Computed values

## NiCu3 (110) surface in P4/mmm, no. 123, film thickness 3.5 Å
DFT (r2SCAN) results
mean distance to the nearest neighbour: 2.417 Å
distance between the film's outermost nuclei: 1.744 Å
shortest distance between two atoms: 2.353 Å

## Cu2CrSe4, Al atom occupying a Cu lattice site (Al_Cu) in a sheet, 1 out of 8
DFT (PBEsol) results
net spin moment of the cell: 2 μB
largest spin moment on one atom: 1.084 μB

## Cr4Ga in I4/m, no. 87
DFT (r2SCAN) results
lattice constant a: 6.390 Å
lattice constant c: 2.888 Å
density: 7.820 g/cm³
mean distance to the nearest neighbour: 2.449 Å
shortest distance between two atoms: 2.420 Å

## PdNiCu (110) surface in I4mm, no. 107, film thickness 3.7 Å
DFT (r2SCAN) results
surface energy: 1.83 J/m²

## Na2SrCoO4 in I-4, (100) surface, 11.4 Å film
r2SCAN+rVV10 results
largest spin moment on one atom: 2.078 μB

## MgCu8In3 in P3m1, no. 156
DFT (r2SCAN) results
lattice constant a: 5.042 Å
lattice constant c: 7.856 Å

## Mg4CuGa in I422, In substituting for Mg, 1 in 16
DFT (PBEsol) results
density of states within about 0.4 eV of the Fermi level: 0.375 states/eV per atom

## HP2-silicon disulfide, Au atom occupying a Si lattice site (Au_Si) (site 3 of 3), 1 out of 12
GW (G0W0 from r2SCAN) results
calculated widest gap near the Fermi level: 2.520 eV
calculated gap between filled and empty levels: 1.445 eV